Calculated properties

| crystal | symmetry | system | theory | remark | result |
|---|---|---|---|---|---|
| molybdenum interstitial in amorphous Y2O3 | - | in the +3 charge state, mean over the most stable site of each cell | DFT (r2SCAN) | a learned potential made the glass | net Bader charge of Mo 1.81 e; total magnetisation 3 μB |
| O-covered W(110) (0.50 ML, threefold sites, 2×1) | - | Mo atom (in F5Mo; bonded to 5 F, and to O of the surface) of reacted MoF6 (split into F5Mo (on O and W) and F (on W)), adsorption density 0.88 nm⁻² | r2SCAN on r2SCAN+rVV10 geometries | other products may be lower | Q_Bader of Mo (ground state) 2.74 e; Bader charge of Mo with the core hole (hole charge included) 2.32 e; core-hole-induced increase in the adsorbate's Bader electron count (overestimates CT) 1.26 |
| bixbyite In2O3 | Ia-3 | Mo on In's site next to a vacancy of In, charge 0, on the In site with 6 O at 2.18 Å and the In site with 6 O at 2.13 to 2.23 Å, atom: Mo with 6 O at 1.78 to 2.19 Å, part of the defect | DFT (r2SCAN) | - | QTAIM atomic charge of Mo in the ground state 2.77 e |
| V2N | P-31m | Mo migration by the vacancy mechanism, on V's site, paired with a vacancy of V | DFT (r2SCAN) | - | molybdenum Bader net charge in the minimum-energy state 0.46 e; μ(Mo) in the lowest-energy state 0 μB; defect relaxation volume in the ground state -0.1 Å^3; shortest Mo-N distance in the lowest-energy state 2.03 Å |